Simulation summary

orthorhombic FeOF in Pmmn by r2SCAN+U+rVV10 → magnetization M 0.00 μB/atom
Li2TlCoO4 in I-42m by r2SCAN+U → magnetization M 0.50 μB/atom
orthorhombic Mn2InO5 in Cmcm by r2SCAN+U → magnetization M 0.00 μB/atom
hexagonal V2Co3Si in P6_3/mmc by DFT-r2SCAN → magnetization M 0.00 μB/atom